Simulation summary

RPBE on r2SCAN+rVV10 geometries run on a shorted capacitor of tetragonal (P4mm) BaTiO3 (001) between SrO-ended SrMoO3(001) electrodes, 17 cation planes thick, ending in TiO2, cubic perovskite SrMoO3 strained to fit the film, abrupt single-domain model (remark: not checked against measurements; carriers spilled into the film in r2SCAN+rVV10, so barriers and fields reflect a pinned band edge, not the interface) finished: out-of-plane electric field Ez inside the film (negative if antiparallel to P) = -1.4 MV/cm
PBEsol on HSE06 geometries run on gallium(III) nitride (GaN), substitutional lithium impurity at the gallium site, charge +1, spin 3/2, about Cs symmetry, nucleus: Ga with 4 N at 1.93 to 1.95 Å, 1.95 Å from the atom with the most spin (remark: a lower, rearranged state exists; the ground state is unsure; the isotropic part lacks core polarization) finished: isotropic hyperfine parameter a(⁶⁹Ga) = -24.4 MHz, Ga-69 dipolar hyperfine constant A_dip (A∥ = A_iso + 2A_dip) = 0.64 MHz
r2SCAN ΔSCF on r2SCAN+rVV10 geometries run on H-terminated Ge(100)-(2×1) (one H per dimer atom), C atom (in C9H24HfN3; bonded to 3 H and N; one of 3 alike) of the adsorbed product of the step Ge-H* + Hf(NEtMe)4 → Ge-Hf(NEtMe)3* + HNEtMe, surface concentration Γ = 0.78 nm⁻² (remark: not checked against measurements; the product may have lower forms) finished: ΔBE(C 1s) relative to C bonded to 3 H and 1 N in Hf(NEtMe)4(g) = -0.58 eV, C 1s initial-state shift vs. C bonded to 3 H and N in TEMAHf vapor = 1.04 eV, final-state contribution to the C 1s core-level shift relative to C bonded to 3 H and N in gas-phase Hf(NEtMe)4 = -1.62 eV
DFT (PBEsol) run on an uncharged 180° domain wall in an NbOI2-type monolayer of NbOI2, at +4% strain along the metal-oxygen chain axis with the other axis held, started between two pairs of chains, two walls per 4 cells (remark: not checked against measurements; the wall may be at a saddle, and functionals differ widely) finished: DW energy EDW (negative if the striped state is preferred) = 0.61 meV/Å, wall width (from the steepest gradient between rows) = 4.4 Å, maximum polar displacement between domain walls normalized to the single-domain value = 1
r2SCAN with semicore states run on non-crystalline In–Ga–Zn oxide with [In]:[Ga]:[Zn] = 1:4:1, O atom (bonded to 3 Ga at 1.88 to 1.96 Å), no defects, quench #2 (remark: such values missed their lab check; a learned potential made the glass) finished: ¹⁷O quadrupole coupling C_Q (eQV_zz/h) = 6.10 MHz
RPBE//rev-vdW-DF2 run on reaction Ru(dmpd)* → Ru(CH3C(CH)CHC(CH2)CH3)* + H* on Ru(0001), dmpd: 2,4-dimethylpentadienyl finished: ETS − EIS, with the adsorbed reactant as initial state = 0.68 eV
r2SCAN meta-GGA run on amorphous In-Ga-Zn oxide (In:Ga:Zn = 1:2:1), O atom (bonded to 1 In and 2 Ga; 3.64 Å from the defect) at an O vacancy (charge 0; the missing O was bonded to 3 In; nearest metals In at 1.8 Å, In at 2.0 Å, In at 2.6 Å, Ga at 3.4 Å and Ga at 4.0 Å) (remark: such values missed their lab check; a learned potential made the glass; includes a lasting rearrangement of the glass) finished: ¹⁷O quadrupole coupling C_Q (eQV_zz/h) = 5.11 MHz, quadrupole asymmetry parameter η = 0.82
HSE06+D3(BJ) run on O vacancy in the near-interface region of amorphous HfO2 on a single WS2 layer, layer: amorphous HfO2, distance from interface 1: 2.1 Å, bonded atoms: 3 Hf (remark: one site in one model) finished: net spin moment, q = +2 = 0.00 Bohr magnetons, shortest Hf···Hf separation across the vacancy, charge state +2 = 3.28 Å
r2SCAN with HSE06 band edges run on monoclinic gallia, substitutional magnesium impurity at the gallium site, 4i site, CN = 6 (O), mean d = 2.00 Å (remark: a further charge may be stable; this method missed its lab check) finished: highest stable defect charge state = 0.00 e, lowest stable charge state = -1 e
PBE0-D3(BJ)/SMD//B3LYP-D4 run on Sn-O bond breaking by H3PO4(aq) in SnO2 modeled as a Sn(OH)3-OSn(OH)3 cluster, 3 extra explicit H2O, [etchant] = 1 M, incoming ligand coordinates to the metal first (remark: this method missed its lab check; in ωB97M-V/SMD it lies below a neighboring minimum, so is no barrier from that side; includes the metal's uptake of water; the metal may hold too few waters; forms with a further bridge, which can be much lower, were left out) finished: ΔG(TS2, 2 H transfers) vs. separated reactants at 25 °C = -44.5 kJ/mol, relative Gibbs energy of TS3 (Sn-O scission, 25 °C, separated reactants = 0) = -53.0 kJ/mol
HSE06 ΔSCF on r2SCAN+rVV10 geometries run on α-cristobalite SiO2 (101) with silanol number αOH = 4.9 nm⁻² (single silanols), C atom (in C7H9O2Si; bonded to 3 H and O) of the adsorbed product of the step O-SiPh(OMe)2* + H2O → O-SiPh(OH)(OMe)* + MeOH (earlier: SiPh(OMe)3 binds at O-H and loses OMe as MeOH), surface concentration Γ = 0.61 nm⁻² (remark: not checked against measurements; the product may have lower forms) finished: core-level C 1s binding-energy shift (relative to C bonded to 3 H and O in gaseous SiPh(OMe)3) = -0.18 eV
transition-state theory on CCSD(T)//PBE0-D3(BJ) run on gas-phase reaction TeEt2 + NH3 → TeEt(NH2) + C2H6 (remark: not checked against measurements; the barrier from the reactants' complex may be much higher) finished: log10(k_obs/s⁻¹) under pseudo-first-order conditions, 100 Pa co-reactant, 200 °C = -29.5, log10(k_obs/s⁻¹) under pseudo-first-order conditions, 100 Pa co-reactant, 300 °C = -23.8, log10(k_obs/s⁻¹) under pseudo-first-order conditions, 100 Pa co-reactant, 400 °C = -19.8
ωB97M-V//ωB97X-D3(BJ) run on reaction RhOCl(g) + e⁻ → RhO⁺(g) + Cl(g) + 2e⁻ (remark: not checked against measurements) finished: minimum energy thermochemically required for the reaction at 0 K = 11.82 eV
ωB97X-D3(BJ) run on the gas-phase abstraction Ru(chd)(CO)3 + NH2 → Ru(cyclo[CH2CHCHCHCHCH])(CO)3 + NH3, chd: 1,3-cyclohexadiene finished: first product's Hirshfeld charge on ruthenium = 0.27 e, length of the new nitrogen–hydrogen bond in the second reaction product = 1.01 Å, second-product Mayer bond order for the newly created N–H bond = 1.00, Hirshfeld charge on N in the second product = -0.33 e
r2SCAN meta-GGA run on zinc(II) oxide (ZnO), substitutional nitrogen impurity at the oxygen site adjacent to a hydrogen interstitial, charge 0, atom: N with 1 H at 1.03 Å and 4 Zn at 2.02 to 2.03 Å, part of the defect finished: N Bader charge q (ground state) = -1.52 e
CCSD(T)//ωB97X-D3(BJ) run on reaction RuO2H(g) + e⁻ → RuO2⁺(g) + H(g) + 2e⁻ (remark: not checked against measurements; some of this molecule's thresholds have a large triples correction) finished: minimum energy thermochemically required for the reaction at 0 K = 12.50 eV